DFT results

LC-ωPBE gives an unsaturated As bond with As, Ga and In back-bonds, one each, near the interface of Al$_2$O$_3$ on As-terminated In$_{0.5}$Ga$_{0.5}$As(001) (1.4 Å into the In0.5Ga0.5As from interface 2, the lower As-terminated (001) face of In0.5Ga0.5As against Al2O3, total charge 0, reaction: among the atoms of As• + HF, a step that breaks As-H and forms As-H) (remark: one path at one site in one model; a more direct path may be much lower; the dangling bond's spin starts on another atom; more than one step, with one saddle converged; the products have a lower arrangement; not checked against measurements) a reverse barrier of 2.88 eV. HISS gives Si dangling-bond defect backed by Ge, O and Si, one each, near the interface of HfO$_2$/SiO$_2$ on Si$_{0.5}$Ge$_{0.5}$(001) strained to Si (0.4 Å into the Si0.5Ge0.5 from interface 4, the lower (001) face of Si0.5Ge0.5 against SiO2, total charge +1, reaction: Si-H + H on an anion → bare Si + H2) (remark: one path at one site in one model; the same calculation in HSE06 missed its lab check) a reverse barrier of 0.78 eV. RPBE predicts that a Si•(Si₂Ge) dangling bond near the HfO$_2$/SiO$_2$/Si$_{0.75}$Ge$_{0.25}$(001) interface with the Si$_{0.75}$Ge$_{0.25}$ held to the Si in-plane lattice (0.4 Å into the Si0.75Ge0.25 from interface 1, the upper (001) face of Si0.75Ge0.25 against SiO2, total charge 0, reaction: Si-H → bare Si + H in a nearby bond) (remark: one path at one site in one model; the products have a lower arrangement; the same calculation in HSE06 missed its lab check) has a reverse barrier of 0.46 eV and a reaction energy (final less initial state) of 1.82 eV. RPBE//r²SCAN+rVV10 predicts that the etch step *Hf + *OH + HCl(g) → *Hf-Cl + H2O(g) (HCl turning OH into H2O) on ($\bar{1}$11) surface of hydroxylated monoclinic HfO$_2$, 2.3 bridging and 2.3 terminal OH/nm² (1.31 nm² cell) (remark: not checked against measurements; a barrierless path may exist; a lower path may exist; other bonds change too) has a reverse barrier (from the adsorbed products) of 0.77 eV.